crystal; symmetry; system; method; remark; result
Li2AuIn; F-43m; -; r²SCAN + Boltzmann transport with electron-phonon scattering; this method missed its lab check on Hall coefficients for a constant mean free path; "ordinary R_H at 295 K (low-field limit, negative if electron-like) 1.40 ×10⁻¹⁰ m³/C; 295 K carrier Hall mobility (phonon scattering only) 16 cm2/V·s"
LuPdGa; Pnma; crystal structure from r2SCAN, cell edges b, a, c in order of increasing length; HSE06 + Boltzmann transport with a constant relaxation time; "the same calculation in r2SCAN missed its lab check on Hall coefficients for a constant mean free path; a component's sign depends on the scattering that is assumed; may not be converged; so anisotropic that a polycrystal's value can lie far from the mean"; "ordinary low-field Hall coefficient R_H for B ∥ a at 295 K (negative for electrons) 3.01 ×10⁻¹⁰ m³/C; ordinary low-field Hall coefficient R_H for B ∥ b at 295 K (negative for electrons) 0.251 ×10⁻¹⁰ m³/C; low-field ordinary R_H (295 K, H ∥ c) -0.102 ×10⁻¹⁰ m³/C; 295 K ordinary Hall coeff. (low field, avg. over directions, − for electrons, + for holes) 1.05 ×10⁻¹⁰ m³/C"
W2OsB2; Pnnm; r2SCAN-optimized geometry with lattice parameters c < a < b; r²SCAN+SOC + Boltzmann transport with a constant relaxation time; "the same calculation in r2SCAN missed its lab check on Hall coefficients for a constant mean free path; the mean Hall coefficient's sign depends on the scattering that is assumed"; "ordinary low-field Hall coefficient R_H for B ∥ a at 295 K (negative for electrons) -1.73 ×10⁻¹⁰ m³/C; ordinary low-field Hall coefficient R_H for B ∥ b at 295 K (negative for electrons) -1.87 ×10⁻¹⁰ m³/C; low-field ordinary R_H (295 K, H ∥ c) 1.36 ×10⁻¹⁰ m³/C; 295 K ordinary Hall coeff. (low field, avg. over directions, − for electrons, + for holes) -0.747 ×10⁻¹⁰ m³/C"
Pt2Al3; P-3m1; -; r²SCAN + Boltzmann transport with electron-phonon scattering; this method missed its lab check on Hall coefficients for a constant mean free path; "ordinary low-field Hall coefficient R_H for B ∥ a at 295 K (negative for electrons) 4.94 ×10⁻¹⁰ m³/C; low-field ordinary R_H (295 K, H ∥ c) 5.09 ×10⁻¹⁰ m³/C; 295 K ordinary Hall coeff. (low field, avg. over directions, − for electrons, + for holes) 4.99 ×10⁻¹⁰ m³/C; phonon-limited Hall mobility at 295 K from direction-averaged transport coefficients 84 cm2/V·s"